KTlBeBr4 (P2_1/m) was studied in r2SCAN+rVV10, where its energy above the ground-state hull equals 0.0 meV per atom, its cohesive energy equals 3.24 eV/atom, its D_calc equals 4.59 g/cm3 and its formation energy with SOC equals -1.340 eV/atom.
Within r2SCAN meta-GGA, Ti2RhGa2 (P4/mbm) is found to have an atomic volume of 15.4 A^3/atom.
Within r2SCAN meta-GGA, NiIn2S4 (Imma) is found to have a 44 component of the elastic stiffness tensor in Voigt notation of 48.8 GPa, a 55 component of the elastic stiffness tensor in Voigt notation of 47.1 GPa and a 66 component of the elastic stiffness tensor in Voigt notation of 18.5 GPa.
Sr2Pd3AgGa4 (P-4m2) was studied in r2SCAN meta-GGA, where its unscreened plasma frequency equals 4.96 eV, its √⟨v_F²⟩ equals 6.26 ×10⁵ m/s, its product of electrical resistivity ρ and carrier mean free path λ equals 13.2 ×10⁻¹⁶ Ω m², its lowest plasma frequency ωp equals 3.98 eV, its Drude plasma energy (maximum over directions) equals 5.38 eV and its ρ0λ along the best axis equals 10.9 ×10⁻¹⁶ Ω m².
Within r2SCAN meta-GGA, RbK2In3F12 (R-3m) is found to have a me* in the ab plane of 0.61 m_0 and an effective electron mass in the c direction of 0.74 m_0.
Sr2Ni2Ir (Immm) was studied in r2SCAN meta-GGA (remark: metallic, and in good metals electrons carry most of the heat), where its electronic part of the thermal conductivity at room temperature derived from the electrical resistivity via the W–F law equals 33 W/m-K, its ratio of bulk to shear moduli (K/G) equals 2.00, its longitudinal speed of sound equals 3.65 km s⁻¹, its sound velocity vT (shear mode) equals 2.00 km s⁻¹, its average acoustic velocity equals 2.23 km s⁻¹, its Debye temperature TD equals 241 K and its glass limit of κ_lat equals 0.56 W/m-K.
Within r2SCAN+rVV10, Y4AuBiSe2 (P2/m) is found to have an average interband ε₂ between 800 and 2500 nm of 21.
AuTaF6 (R-3) was studied in r2SCAN meta-GGA, where its effective mass of electrons equals 0.89 m_0.
Within r2SCAN+rVV10, Er5Bi3 (Pnma) is found to have an atomic volume of 27.9 A^3/atom.
Tl2GeSe2S (C2/m) was studied in HSE06 hybrid DFT, where its calculated smallest valence-to-conduction band separation at the same k-point equals 2.14 eV, its bandgap calculated with spin–orbit coupling (SOC) equals 1.69 eV and its calculated lowest direct energy gap with spin–orbit effects equals 2.02 eV.
Within r2SCAN+rVV10, hexagonal mercury(II) oxide is found to have a K0 of 46 GPa. Experimentally, HgO (Pnma) has a bulk modulus of 44 GPa.
Tl5PS4Cl2 (Amm2) was studied in r2SCAN+rVV10, where its calculated lowest direct energy gap with spin–orbit effects equals 1.57 eV.
Within r2SCAN meta-GGA, Sc2Cu3Ga4 (Cmce) is found to have a mean Bader basin volume V_Bader of Sc of 11.8 Å3, a mean Bader basin volume V_Bader of Cu of 15.3 Å3 and a mean Bader basin volume V_Bader of Ga of 17.5 Å3.
C10H9ClCuN2O5 (C2/m) was studied in HSE06 hybrid DFT, where its max abs(m) in Cu atomic spheres equals 0.73 Bohr magnetons.
C21H14N4 (P-1) was studied in r2SCAN+rVV10, where its energy above the ground-state hull equals 359 meV per atom, its cohesive energy equals 5.29 eV/atom and its D_calc equals 1.29 g/cm3.
Within r2SCAN+rVV10, Mg2BiBr (Cmcm) is found to have an atomic volume of 31.6 A^3/atom.